Simulation summary

* BiGdF₆ in P2₁/m: r2SCAN largest local moment 6.89 μB, magnetic polarization J 0.79 T, E(lowest non-FM order) − E(FM) 0.0 meV per magnetic atom